Simulation summary

rhombohedral Al₃InO₆ (aluminum indium oxide) (R3, #146), neutral point defect Alᵢ, calculated in a cell of 40 atoms by mBJ -> largest spin moment on one atom 0.141 μB
MgCoO2 (Pc) by r2SCAN -> largest spin moment on one atom 2.322 μB
MnBi₂Te₄ (manganese bismuth telluride), 2D form by LAK -> largest spin moment on one atom 4.387 μB
tetragonal intermetallic CoPtCu₆ (P4/mmm, #123) by PBE -> largest spin moment on one atom 1.529 μB